Relaxed structures from a DFT study of Cu on In's site near the interface of amorphous HfO2 on amorphous In3GaZn2O8

They can include metastable forms and reference structures, such as a clean host or a free molecule. Learned potentials proposed many of the starting structures, and made any amorphous part.

A periodic cell (CuGa20Hf80In59O320Zn40, charge -2), relaxed in HSE06:
520
Lattice="11 11 0 -11 11 0 0 0 26.6804" pbc="T T T"
O -5.788 14.409 0.032
O 4.283 5.926 0.346
In 1.622 9.453 0.255
O 4.38 16.752 0.297
In 1.757 20.196 0.274
O -6.017 11.044 0.469
O 5.207 11.011 0.538
O -7.455 8.298 0.696
O 3.386 8.414 0.714
Ga 0.84 4.101 0.751
Ga 0.771 15.052 0.752
O -0.622 16.289 0.798
O -0.471 5.443 0.924
In -1.364 1.847 0.956
Cu -1.123 12.749 1.012
O 0.357 7.9 1.111
Zn -6.048 12.839 1.127
Zn 5.031 12.886 1.126
O 0.448 18.716 1.089
O -3.97 5.274 1.408
Zn -4.109 7.346 1.369
O -3.664 9.753 1.424
O -3.947 16.397 1.414
O -2.172 7.386 1.543
Zn 6.925 7.462 1.458
O 7.484 9.657 1.485
O -2.103 18.365 1.6
In -1.427 9.45 1.768
Zn -3.556 11.734 1.77
O 1.967 16.208 1.835
In -1.373 20.409 1.793
O 0.608 2.596 1.897
In -9.116 11.928 1.898
O 0.693 21.181 1.87
O 1.92 5.114 1.962
In -5.987 9.588 1.983
In 4.765 9.582 1.992
O 0.728 10.286 2.004
In 3.623 6.611 2.14
In 1.848 12.053 2.106
Zn -5.209 15.134 2.089
In 3.692 17.577 2.065
O 0.849 13.867 2.167
In -2.111 5.299 2.344
Zn 7.204 11.417 2.265
Ga 0.692 6.524 2.365
O -1.707 11.45 2.399
O -4.578 13.302 2.419
In -2.11 16.209 2.371
O 9.239 11.437 2.484
O -7.499 13.162 2.458
O 3.621 13.196 2.492
O 6.486 13.314 2.476
Zn 5.911 15.142 2.477
Ga 0.793 17.506 2.451
O -5.579 7.641 2.736
O -1.807 3.24 2.769
O 5.353 7.696 2.767
O -7.891 10.423 2.871
O 3.117 10.473 3.026
O -1.852 14.276 3.059
Zn 2.907 14.888 3.164
Zn 3.028 3.869 3.252
O 4.624 5.06 3.347
O 2.067 7.397 3.277
O 2.168 18.412 3.296
O 4.58 16.081 3.429
O -0.535 6.032 3.637
O -5.28 10.749 3.603
O 5.775 10.754 3.556
O -0.483 16.992 3.631
In 1.506 9.293 3.722
In 1.556 20.294 3.709
O -0.795 9.136 3.882
Zn -6.827 11.846 3.858
Zn 4.235 11.914 3.899
Zn -3.365 13.408 3.938
O -0.723 20.119 3.897
In 0.011 3.358 3.992
Zn 7.775 13.444 3.952
In -0.017 14.431 4.088
O -3.127 5.641 4.23
O 0.642 1.288 4.319
O 0.677 12.303 4.33
O -3.067 16.688 4.292
In -1.088 11.193 4.434
In 9.925 11.127 4.522
In 5.79 6.558 4.619
In -1.806 7.435 4.65
In -1.771 18.408 4.646
O 1.847 4.016 4.742
In -5.257 6.597 4.655
O 1.863 15.086 4.755
O -3.761 8.107 4.919
O 7.266 8.127 4.85
O 8.002 11.694 4.948
O -3 11.701 4.963
In 6.604 9.949 5.317
In -4.377 9.982 5.294
O -7.568 12.327 5.522
O -1.198 3.693 5.631
O 3.811 6.91 5.647
O 3.452 12.34 5.559
O -3.926 14.115 5.707
O 7.061 14.102 5.671
O 3.833 17.93 5.71
Ga -2.919 4.667 5.838
O -9.16 9.328 5.768
O 1.821 9.307 5.771
O -1.144 14.776 5.775
Ga -2.881 15.66 5.871
In 2.593 5.272 6.21
In 2.607 16.282 6.234
O -4.697 5.512 6.345
O 4.719 9.713 6.338
In -9.497 12.101 6.263
In 1.502 12.094 6.272
O -4.711 16.523 6.342
O -6.267 9.723 6.363
O -1.121 7.898 6.545
Ga -7.651 8.491 6.537
Ga 3.333 8.463 6.511
O -0.395 11.042 6.512
O 10.623 11.014 6.539
O -1.106 18.895 6.55
Zn 0.252 9.184 6.95
Ga -6.757 11.42 6.914
Ga 4.241 11.404 6.94
In -3.374 12.437 6.944
In 7.611 12.434 6.939
Zn -5.493 14.611 6.857
Zn 5.499 14.6 6.868
Zn 0.294 20.156 6.977
O -3.586 10.374 7.21
O 7.418 10.371 7.203
O -5.444 12.583 7.403
O 5.558 12.578 7.412
O 3.818 4.249 7.479
O -2.205 5.292 7.455
O 1.015 5.494 7.487
O 3.835 15.268 7.509
O -2.267 16.31 7.538
O 1.04 16.516 7.531
In -0.438 3.962 7.654
In -0.413 14.987 7.734
O 0.826 2.236 7.924
Ga -1.868 7.026 7.933
O -8.275 11.3 7.931
O 2.72 11.273 7.941
O 0.836 13.23 7.947
Ga -1.864 18.042 7.948
O -1.937 2.302 8.069
O -1.943 13.304 8.107
Zn -4.65 6.052 8.159
Zn -4.595 17.036 8.163
O 2.823 8.091 8.252
O 2.822 19.114 8.272
In -0.715 11.576 8.563
In 10.287 11.567 8.571
O -3.474 7.545 8.742
O 7.527 7.572 8.751
O -4.681 15.076 8.821
O 6.328 15.08 8.818
O 0.452 9.754 8.853
O 0.47 20.753 8.872
Zn 1.466 6.714 8.967
Zn 1.476 17.73 9.001
In -3.988 9.662 9.079
In 7.021 9.666 9.087
O -0.604 7.006 9.282
O -0.607 18.016 9.302
Zn -5.591 12.329 9.404
Zn 5.422 12.327 9.422
Zn -8.874 12.923 9.352
Zn 2.13 12.904 9.365
In 4.297 4.466 9.515
In -8.381 9.794 9.527
In 2.587 9.763 9.527
In 4.3 15.46 9.546
O -6.007 10.395 9.591
O 5.014 10.394 9.58
In -2.984 3.351 9.743
O -1.982 10.033 9.74
O 9.029 10.034 9.742
O 7.287 12.248 9.739
O -0.973 4.223 9.787
O -5.74 6.416 9.825
O 5.269 6.411 9.824
O -3.735 12.249 9.758
In -2.993 14.35 9.755
O -0.965 15.228 9.822
O -7.027 13.461 9.894
O 3.978 13.45 9.9
O 2.657 5.646 10.244
Ga -0.518 8.792 10.246
O 2.661 16.644 10.27
Ga -0.505 19.791 10.264
O -0.583 1.186 10.522
O -0.586 12.184 10.526
O 1.311 8.03 10.696
O -8.691 11.442 10.749
O 1.314 19.014 10.724
Ga -1.208 5.892 10.769
O 2.311 11.425 10.755
Ga -1.208 16.899 10.794
In -4.002 7.045 10.971
In 6.998 7.049 10.974
In 3.781 7.166 11.122
In 3.772 18.18 11.126
O 1.638 2.954 11.183
O -2.998 5.26 11.163
O -4.375 9.059 11.151
O 6.635 9.064 11.165
O 1.641 13.948 11.202
O -2.999 16.262 11.174
O -1.846 7.651 11.319
In -2.487 11.571 11.254
In 8.517 11.573 11.256
O -1.849 18.654 11.34
O 3.565 9.127 11.536
Ga -5.848 10.126 11.542
Ga 5.151 10.12 11.535
In -0.397 3.018 11.578
O -7.441 9.138 11.556
In -0.398 14.014 11.592
O -2.49 2.699 11.767
Zn -10.25 11.371 11.848
Zn 0.744 11.371 11.846
O -2.491 13.699 11.779
In -7.447 12.913 11.924
In 3.554 12.908 11.931
O 4.03 4.051 12.131
In 2.027 4.772 12.099
O -0.209 9.674 12.08
O 4.033 15.05 12.128
In 2.025 15.77 12.119
O -0.204 20.674 12.091
O -0.13 5.225 12.159
O -5.59 11.877 12.238
O 5.416 11.871 12.229
O -0.131 16.227 12.183
O -5.605 6.737 12.54
O 5.403 6.736 12.548
In 1.317 8.312 12.769
In 1.315 19.308 12.793
Zn -2.961 4.207 12.898
Zn -2.961 15.204 12.913
O -2.949 10.684 13.028
O 8.061 10.694 13.032
In -1.886 8.785 13.075
In -1.885 19.788 13.092
O -0.18 1.503 13.156
O 2.587 6.582 13.158
O -0.176 12.502 13.164
O 2.586 17.58 13.189
Ga 4.969 5.085 13.279
Ga 4.967 16.089 13.276
O -8.388 11.997 13.563
O 2.62 12.005 13.574
O -5.797 9.849 13.677
O 5.201 9.847 13.673
O -4.613 15.089 13.815
O 6.388 15.089 13.798
O 1.224 3.919 13.944
O -0.305 7.483 13.851
O -0.309 18.484 13.872
Zn -5.131 8.041 13.971
Zn 5.867 8.039 13.98
O 1.226 14.925 13.964
O -3.273 7.726 14.087
O 7.727 7.752 14.125
Hf -4.646 11.415 14.213
Hf 6.359 11.404 14.214
Zn -7.629 10.361 14.334
Zn 3.373 10.364 14.332
O -1.804 4.588 14.407
Hf -0.028 5.573 14.361
O -1.809 15.592 14.426
Hf -0.032 16.573 14.384
O 2.235 8.767 14.629
Hf 1.189 2.023 14.682
Zn -1.21 11.727 14.709
Zn 9.787 11.721 14.699
Hf 1.19 13.023 14.691
O 2.231 19.761 14.658
O 4.315 5.301 15.013
O 4.317 16.294 15.013
O -5.792 12.925 15.106
O 5.213 12.918 15.097
Hf 3.127 7 15.335
Hf 3.128 17.987 15.347
O -10.509 10.941 15.392
O 0.494 10.947 15.393
O 8.076 11.439 15.395
O -2.93 11.465 15.385
Zn -2.707 6.709 15.562
Zn -2.713 17.715 15.587
O -0.56 2.427 15.657
O -6.111 7.969 15.663
O 4.891 7.973 15.677
O -0.557 13.439 15.669
O 1.486 5.901 15.802
Hf -5.187 14.899 15.789
Hf 5.826 14.887 15.772
O 1.48 16.91 15.834
O -0.987 5.946 16.24
O -5.136 10.767 16.189
O 5.863 10.76 16.185
O -8.538 13.365 16.226
O 2.463 13.375 16.234
O -7.88 10.716 16.289
O 3.123 10.712 16.289
O -0.997 16.947 16.263
Hf -1.737 3.861 16.426
O -4.042 5.441 16.376
O -3.523 13.812 16.396
O 7.49 13.802 16.381
Hf -1.747 14.86 16.448
O -4.054 16.452 16.396
Hf -9.626 9.737 16.682
Hf 1.375 9.731 16.68
Hf 4.341 12.208 16.85
Hf -6.655 12.207 16.858
O -3.362 7.932 17.045
O 7.642 7.932 17.085
O 2.465 7.824 17.226
Hf -5.191 8.925 17.193
Hf 5.811 8.933 17.206
Hf -3.22 11.92 17.318
Hf 7.788 11.915 17.321
O -6.354 14.385 17.349
O 4.668 14.387 17.338
O 2.49 18.83 17.27
O -0.203 8.288 17.367
O -0.205 19.291 17.393
O 0.155 4.106 17.579
Hf 0.661 6.416 17.631
O 0.134 15.115 17.605
O -1.536 10.694 17.658
O 9.471 10.684 17.675
Hf 0.642 17.416 17.663
Hf 2.036 3.311 17.907
Hf 2.012 14.317 17.913
O -1.748 2.078 18.24
O -2.351 4.654 18.199
O -1.758 13.087 18.236
O -2.369 15.66 18.225
Hf -3.908 6.015 18.34
Hf -1.959 8.81 18.321
O -5.049 12.276 18.343
O 5.943 12.269 18.32
O -5.686 7.385 18.425
O 5.315 7.399 18.444
Hf -3.912 17.026 18.364
Hf -1.959 19.81 18.361
O -6.508 9.888 18.515
O 4.504 9.897 18.53
O -3.786 10.015 18.504
O 7.222 10.028 18.527
O -9.71 10.678 18.474
O 1.286 10.67 18.469
O 2.2 5.18 18.697
O -7.636 12.875 18.683
O 3.362 12.891 18.677
O 2.18 16.183 18.712
O 0.902 2.14 19.121
O 0.899 13.132 19.116
Hf -0.506 0.568 19.231
Hf -0.518 11.57 19.226
O -5.046 15.825 19.309
O 5.992 15.8 19.315
Hf -0.928 3.674 19.42
Hf -7.384 8.136 19.389
Hf 3.656 8.155 19.438
Hf 5.238 13.994 19.445
Hf -0.952 14.681 19.447
O -0.291 5.873 19.484
O -2.626 7.18 19.466
Hf -5.75 14.007 19.483
O -0.318 16.883 19.512
O -2.648 18.195 19.526
O 1.539 7.718 19.736
O 1.502 18.718 19.751
O -0.979 9.486 19.967
Hf -5.121 10.686 20.013
Hf 5.897 10.708 20.039
O -0.98 20.503 20.004
Hf -8.495 11.683 20.107
Hf 2.485 11.692 20.095
O 6.819 13.422 20.508
O -4.165 13.515 20.547
Hf 1.554 5.772 20.629
Hf 1.526 16.778 20.647
O -1.159 1.944 20.7
O -2.284 4.488 20.699
O 3.646 6.558 20.678
O -8.284 9.71 20.729
O 2.72 9.731 20.748
O -6.47 12.047 20.727
O 4.506 12.037 20.721
O -1.166 12.943 20.69
O -2.289 15.505 20.74
O 3.627 17.557 20.653
O -5.931 9.021 20.897
O 5.062 9.037 20.915
O 0.491 3.995 21.023
O -10.354 11.191 21.006
O 0.628 11.179 20.99
O 0.479 15.002 21.033
Hf -1.676 6.321 21.116
O 4.284 14.688 21.136
Hf 0.716 9.067 21.161
O -6.705 14.705 21.181
Hf -1.696 17.332 21.171
Hf 0.707 20.077 21.198
O -3.668 10.64 21.328
O 7.322 10.619 21.389
O -8.694 12.939 21.72
O 2.282 12.919 21.725
O 0.133 6.954 21.856
O 0.106 17.978 21.887
O -2.96 7.569 22.04
Hf 7.497 14.478 21.986
Hf 0.323 2.148 22.086
Hf 0.287 13.14 22.116
Hf -3.488 14.524 22.065
O -2.928 18.6 22.14
Hf 4.391 16.485 22.236
Hf 4.383 5.505 22.285
O -4.588 5.188 22.365
O -4.598 16.234 22.412
O 2.261 5.604 22.53
O 2.256 16.643 22.54
Hf -7.109 9.123 22.587
Hf 3.887 9.175 22.619
Hf -2.794 9.488 22.586
Hf 4.145 13.149 22.649
O -0.776 9.331 22.703
Hf 8.222 9.528 22.688
Hf -6.835 13.158 22.676
O 1.952 8.57 22.819
O 1.958 19.547 22.808
O -0.76 20.406 22.808
O -2.126 5.339 23.039
O -6.86 11.029 23.081
O 4.237 11.059 23.127
O -2.16 16.3 23.125
O 6.199 13.363 23.247
O -2.099 2.611 23.27
O -6.215 7.35 23.252
O 4.771 7.421 23.289
O -4.797 13.353 23.261
O -2.04 13.576 23.262
O 4.027 15.04 23.634
O 0.618 0.685 23.726
O 0.496 11.698 23.695
O -6.933 15.048 23.693
O 0.422 3.248 23.814
Hf -3.718 6.559 23.776
Hf 1.338 6.849 23.817
O 0.464 14.247 23.834
Hf -3.742 17.598 23.828
Hf 1.336 17.863 23.84
O -3.724 8.613 24.178
O -2.366 10.856 24.163
O 8.641 10.921 24.244
O 7.276 8.664 24.273
O 3.186 12.812 24.526
Hf -1.29 4.223 24.555
Hf -0.489 10.137 24.603
Hf -3.429 12.63 24.645
O -7.769 12.822 24.576
Hf -1.222 15.123 24.603
Hf 7.549 12.704 24.663
Hf -0.467 21.255 24.71
O -7.256 9.168 24.811
O -4.897 11.134 24.83
O -0.036 5.859 24.91
O 3.705 9.284 24.866
O 6.162 11.202 24.92
O -0.099 16.905 24.892
O -5.217 5.788 24.964
O 5.72 5.843 25.024
O 2.827 6.322 25.017
O 2.802 17.292 25.049
O 0.546 8.389 25.185
Hf -6.891 11.084 25.233
O 0.614 19.512 25.238
Hf 1.179 1.924 25.261
Hf 4.174 11.174 25.306
Hf 1.204 12.79 25.315
O -2.539 6.235 25.43
O -3.003 14.487 25.407
O -2.978 3.513 25.473
O -2.638 17.299 25.515
Hf -6.489 7.369 25.566
Hf 4.459 7.484 25.626
Hf 3.792 15.324 25.603
Hf 3.861 4.445 25.652
Hf -3.707 9.857 25.992
Hf 7.3 9.916 26.103
O 0.243 11.117 26.141
O -0.166 0.616 26.185
O -0.406 3.161 26.215
O -1.729 9.122 26.155
O -0.367 13.875 26.225
O -1.686 20.159 26.214
O 2.171 3.553 26.264
Zn -4.308 4.634 26.302
Hf -0.949 7.126 26.334
O 2.122 14.509 26.273
Zn -4.105 15.795 26.271
O 5.218 14.139 26.36
Hf -0.986 18.087 26.392
O -4.918 8.25 26.495
O -8.654 11.275 26.472
O -3.113 11.837 26.488
O 6.036 8.338 26.565
O 7.968 11.976 26.622
O 2.586 11.51 26.673
